Calculated properties

Task: estimate the PBEsol result for ZnGa2GeN4 (I-42m, No. 121) (temperature: 300, grain: 20).
Answer: lattice thermal conductivity κ_l parallel to c at T = 300 K from Boltzmann transport calculations with the PBEsol functional 92.23 W/(m K)

Q: What does PBEsol give for chalcopyrite BeSnP2 (temperature: 300)?
A: The lattice thermal conductivity κ_l parallel to c at T = 300 K from Boltzmann transport calculations with the PBEsol functional is 29.13 W/(m K).

Task: estimate the PBEsol result for Tl2Ta2Si3O12 (P2_13, No. 198) (temperature: 300).
Answer: lattice thermal conductivity κ_l parallel to c at T = 300 K from Boltzmann transport calculations with the PBEsol functional 0.72 W/(m K)

Q: What does PBEsol give for cubic zinc sulfide (temperature: 300)?
A: The lattice thermal conductivity κ_l parallel to c at T = 300 K from Boltzmann transport calculations with the PBEsol functional is 40.98 W/(m K).
When it is measured, the thermal conductivity is 27 W/(m K) (m-ZnS grade).

Task: estimate the PBEsol result for CaGa2N2 (R-3m) (temperature: 300).
Answer: lattice thermal conductivity κ_l parallel to c at T = 300 K from Boltzmann transport calculations with the PBEsol functional 19.14 W/(m K)

Task: estimate the PBEsol result for zinc-blende gallium nitride (temperature: 300, grain: 20).
Answer: lattice thermal conductivity κ_l parallel to c at T = 300 K from Boltzmann transport calculations with the PBEsol functional 215.42 W/(m K)
When GaN (P63mc) is measured, the thermal conductivity is 200 W/(m K) (along c).

Q: What does PBEsol give for CuGaGe2P4 (I-4, No. 82) (temperature: 300)?
A: The lattice thermal conductivity κ_l parallel to c at T = 300 K from Boltzmann transport calculations with the PBEsol functional is 48.28 W/(m K).

Q: What does PBEsol give for Al2SnO5 (Cm, No. 8) (temperature: 300, grain: 20)?
A: The lattice thermal conductivity κ_l parallel to c at T = 300 K from Boltzmann transport calculations with the PBEsol functional is 15.76 W/(m K).

Task: estimate the PBEsol result for CdSbAs (Pna21) (temperature: 300).
Answer: lattice thermal conductivity κ_l parallel to c at T = 300 K from Boltzmann transport calculations with the PBEsol functional 2.93 W/(m K)

Q: What does PBEsol give for zinc-blende CdSe (F-43m) (temperature: 300)?
A: The lattice thermal conductivity κ_l parallel to c at T = 300 K from Boltzmann transport calculations with the PBEsol functional is 8.59 W/(m K).
When CdSe (hexagonal, P63mc) is measured, the thermal conductivity is 6.9 W/(m K) (single crystal, along c, undoped).

Q: What does PBEsol give for Tl2Ba2Mg11Sb2F34 (P-1) (temperature: 300)?
A: The lattice thermal conductivity κ_l parallel to c at T = 300 K from Boltzmann transport calculations with the PBEsol functional is 1.17 W/(m K).

Task: estimate the PBEsol result for magnesium aluminate spinel (temperature: 300).
Answer: lattice thermal conductivity κ_l parallel to c at T = 300 K from Boltzmann transport calculations with the PBEsol functional 33.25 W/(m K)
In experiments on it, the thermal conductivity is 14.6 W/(m K) (spinel, 298 K).

Q: What does PBEsol give for MgZn2As2 (P-3m1, No. 164) (temperature: 300)?
A: The lattice thermal conductivity κ_l parallel to c at T = 300 K from Boltzmann transport calculations with the PBEsol functional is 2.02 W/(m K).

Task: estimate the PBEsol result for NaInSn3Ge2 (P2_12_12, No. 18) (temperature: 300).
Answer: lattice thermal conductivity κ_l parallel to c at T = 300 K from Boltzmann transport calculations with the PBEsol functional 0.95 W/(m K)

Task: estimate the PBEsol result for LiMoO2 (P-1, No. 2) (temperature: 300).
Answer: lattice thermal conductivity κ_l parallel to c at T = 300 K from Boltzmann transport calculations with the PBEsol functional 3.25 W/(m K)

Task: estimate the PBEsol result for CuZnVO4 (R3, No. 146) (temperature: 300).
Answer: lattice thermal conductivity κ_l parallel to c at T = 300 K from Boltzmann transport calculations with the PBEsol functional 1.02 W/(m K)

Q: What does PBEsol give for rock-salt magnesium sulfide (temperature: 300, grain: 20)?
A: The lattice thermal conductivity κ_l parallel to c at T = 300 K from Boltzmann transport calculations with the PBEsol functional is 17.61 W/(m K).

Task: estimate the PBEsol result for Na2ZnSn4Ge (Cc, No. 9) (temperature: 300).
Answer: lattice thermal conductivity κ_l parallel to c at T = 300 K from Boltzmann transport calculations with the PBEsol functional 0.72 W/(m K)